Simulation summary

compound & case & theory & migration barrier in all three dimensions [eV] \\
\hline
ordered zincblende SiGe & interstitial vanadium diffusion, doubly positive, unpaired electrons: 3 & RPA+ on HSE06's orbitals & 1.46 \\